Simulation summary

Compound & Space group & Case & Method & Remark & E$_{f}$ [eV] \\
\hline
Si$_{3}$Ge$_{2}$Sn & No. 156 & neutral point defect Sn$_{i}$, 24-atom supercell, +1% in-plane biaxial strain, (0001)-oriented in the ordered crystal's frame, pure-element reservoirs & MACE-MPA-0 (machine-learned potential) & - & 2.59 \\
Si$_{3}$C & No. 156 & neutral point defect Vac$_{Si}$ (site 1 of 9), C-rich environment, 36 atoms per supercell & DFT-LDA & doubtful: it includes the strain energy of another functional's geometry & 0.20 \\
Ti$_{5}$La$_{4}$Te$_{3}$O$_{24}$ & No. 1 & neutral point defect Vac$_{O}$ (site 22 of 24), 36-atom cell, μ$_{i}$ = μ$_{i}$(pure element) & MACE-MPA-0 (machine-learned potential) & - & 2.26 \\
SnMg$_{2}$GeO$_{6}$ & No. 146 & neutral point defect Sn$_{Ge}$, 40-atom cell, μ$_{i}$ = μ$_{i}$(pure element) & PET-OMat-S+D3(BJ) (machine-learned potential) & - & 0.32 \\